DFT results

compound & symmetry & system & theory & result & observed \\
\hline
MnFe$_3$Se$_4$F$_4$ & P3m1 & - & r2SCAN+rVV10 & density of states N(E) averaged over approximately E$_F$ ± 0.4 eV 0.542 states/eV per atom; DOS spin polarization near E$_F$ -26.46 %; highest spin magnetic moment among all atomic sites 4.037 μB & - \\
FeCoNi$_5$Pt & Immm & - & PBEsol & mean atomic volume 11.2 Å3/atom & - \\
Cd$_2$Zn$_3$Se$_2$Te$_3$ (010) & Cm & 8.6 Å film & PBEsol+D3 & ionization potential 5.38 eV & - \\
chalcopyrite zinc tin arsenide & - & Se incorporated on the As sublattice ($\mathrm{Se_{As}}$), 1 in 16 & HSE06 & calculated largest eigenvalue gap in the neighborhood of the Fermi level 0.540 eV; calculated ε(lowest unoccupied) − ε(highest occupied) 0.000 eV & undoped ZnSnAs2 (I-42d): band gap 0.7 eV \\
InSO3H & #2 & - & vdW-DF-cx & electron band mass 0.92 m_e & - \\
brannerite UTi$_2$O$_6$ (110) & - & 6.8 Å film & r2SCAN & E$_{vac}$ − E$_{CBM}$ 3.86 eV & - \\
D022 NbAl3 & I4/mmm & (100) surface, 3.8 Å film & r2SCAN & work function Φ 4.22 eV & - \\
zirconium tetrafluoride (001) & P2$_1$/c & 15.3 Å film & WC & ionization potential 9.61 eV & - \\